According to DFT (PBEsol), Ni solutes at the symmetric Σ11 (113)[1-10] tilt boundary in fcc Cu (solute coverage 1.18 atoms/nm²) (remark: the same calculation in r2SCAN missed its lab check; the solute's site lies off the boundary plane) has a segregation energy from its most stable site in bulk Cu (negative if bound) (most stable site) of 0.02 eV.